{"formula": "Pt4PdAu", "sg": "P4/mmm", "case": "neutral Pt-on-Pd antisite, 24-atom cell", "xc": "BEEF-vdW", "density of states within about 0.4 eV of the Fermi energy [states/eV per atom]": 1.387}
{"formula": "intermetallic Zr₄PdAu", "sg": "P4/mmm", "case": "Au_Pd (q = 0), 24-atom cell", "xc": "HSE06 hybrid DFT", "density of states within about 0.4 eV of the Fermi energy [states/eV per atom]": 0.492}
{"formula": "SnMoS2Se2", "sg": "P1", "case": "Cl substituting for S (site 1 of 4), 1 in 12", "xc": "r2SCAN+rVV10", "density of states within about 0.4 eV of the Fermi energy [states/eV per atom]": 0.316}
{"formula": "In₂GaP₂As", "sg": "P3̄m1", "case": "In_P (q = 0), 24-atom cell", "xc": "r2SCAN meta-GGA", "density of states within about 0.4 eV of the Fermi energy [states/eV per atom]": 0.344}
{"formula": "Ni₆CuAgSnPb₁₁", "sg": "Pm", "xc": "rev-vdW-DF2", "density of states within about 0.4 eV of the Fermi energy [states/eV per atom]": 0.517}
{"formula": "VPt₂Se₄Te₂", "sg": "C2/m", "case": "neutral vanadium-on-tellurium antisite, 27-atom cell", "xc": "optB88-vdW", "density of states within about 0.4 eV of the Fermi energy [states/eV per atom]": 0.570, "spin polarization near the Fermi level [%]": 57.38, "net spin magnetic moment per cell [μ_B]": 7.165, "largest atomic spin magnetic moment [μ_B]": 2.276}
{"formula": "SrAl3Si", "sg": "I4mm", "case": "Ge substituting for Si, 1 in 5", "xc": "DFT (PBEsol)", "density of states within about 0.4 eV of the Fermi energy [states/eV per atom]": 0.414}
{"formula": "CaAu10Cu2", "sg": "P-1", "case": "neutral N interstitial, 26-atom cell", "xc": "r2SCAN meta-GGA", "density of states within about 0.4 eV of the Fermi energy [states/eV per atom]": 0.291}
{"formula": "Sn7GeSi6", "sg": "R3m", "case": "In substituting for Sn (site 6 of 7), 1 in 21", "xc": "r2SCAN+SOC", "density of states within about 0.4 eV of the Fermi energy [states/eV per atom]": 0.116}
{"formula": "Mo₃VS₆Se₂", "sg": "P6̄m2", "case": "Sb_S (site 2 of 3), 1 in 18", "xc": "rVV10", "density of states within about 0.4 eV of the Fermi energy [states/eV per atom]": 0.281, "spin polarization near the Fermi level [%]": -0.70, "net spin magnetic moment per cell [μ_B]": 2.779, "largest atomic spin magnetic moment [μ_B]": 0.883}
{"formula": "intermetallic Ti₁₂In₃Sn", "sg": "Pmmm", "case": "Cd_In (site 1 of 2), 1 in 6", "xc": "HSE06 hybrid DFT", "density of states within about 0.4 eV of the Fermi energy [states/eV per atom]": 0.992}
{"formula": "CaScAu4Al2", "sg": "R-3m", "case": "neutral Sc-on-Ca antisite, 32-atom cell", "xc": "DFT (PBEsol)", "density of states within about 0.4 eV of the Fermi energy [states/eV per atom]": 0.406}
{"formula": "Zr7As4", "sg": "P-1", "case": "neutral As interstitial, 44-atom cell", "xc": "DFT-LDA", "density of states within about 0.4 eV of the Fermi energy [states/eV per atom]": 0.643}
{"formula": "Fe₆BGe₂", "sg": "P6̄2m", "case": "Fe_Ge (q = 0), 27-atom cell", "xc": "r2SCAN meta-GGA", "density of states within about 0.4 eV of the Fermi energy [states/eV per atom]": 0.502, "spin polarization near the Fermi level [%]": -53.17, "net spin magnetic moment per cell [μ_B]": 44.98, "largest atomic spin magnetic moment [μ_B]": 2.816}
{"formula": "HfTiSe₂Te₂", "sg": "P3m1", "case": "As_Te (site 1 of 4), 1 in 12", "xc": "rVV10", "density of states within about 0.4 eV of the Fermi energy [states/eV per atom]": 0.420}
{"formula": "francium zinc fluoride (Fr₂ZnF₅)", "sg": "P4/mmm", "case": "V_F (q = 0) (6-fold site), 32-atom cell", "xc": "r2SCAN meta-GGA", "density of states within about 0.4 eV of the Fermi energy [states/eV per atom]": 0.500}
{"formula": "Sn₅Ge₂Si₃", "sg": "Imm2", "case": "Sn_Ge (q = 0) (site 2 of 2), 30-atom cell", "xc": "DFT (PBEsol)", "density of states within about 0.4 eV of the Fermi energy [states/eV per atom]": 0.137}
{"formula": "NbGeTe₄", "case": "2D sheet", "xc": "DFT (PBEsol)", "density of states within about 0.4 eV of the Fermi energy [states/eV per atom]": 0.383}
{"formula": "Zr2CuGe4", "sg": "Cmcm", "case": "Si substituting for Ge (site 3 of 4), 6.25% Si", "xc": "r2SCAN meta-GGA", "density of states within about 0.4 eV of the Fermi energy [states/eV per atom]": 0.304}
{"formula": "niobium tin sulfide (Nb₃SnS₆)", "sg": "P6₃22", "xc": "r2SCAN+SOC", "density of states within about 0.4 eV of the Fermi energy [states/eV per atom]": 0.327}
{"formula": "intermetallic GaAlBi₂", "sg": "R3m", "case": "V_Ga (q = 0), 28-atom cell", "xc": "HSE12s", "density of states within about 0.4 eV of the Fermi energy [states/eV per atom]": 0.288}
{"formula": "zirconium platinum nickel silicide (Zr₂Pt₃NiSi₄)", "sg": "P4̄m2", "xc": "HSE06 hybrid DFT", "density of states within about 0.4 eV of the Fermi energy [states/eV per atom]": 0.241}
{"formula": "intermetallic RhPt₂Zn", "sg": "Cmmm", "case": "Fe_Rh, 1 in 8", "xc": "r2SCAN meta-GGA", "density of states within about 0.4 eV of the Fermi energy [states/eV per atom]": 0.659, "spin polarization near the Fermi level [%]": -1.22, "net spin magnetic moment per cell [μ_B]": 1.737, "largest atomic spin magnetic moment [μ_B]": 3.386}
{"formula": "intermetallic CaAu₆Zn₆", "sg": "P6/mmm", "case": "Hᵢ (q = 0), 39-atom cell", "xc": "r2SCAN+SOC", "density of states within about 0.4 eV of the Fermi energy [states/eV per atom]": 0.294}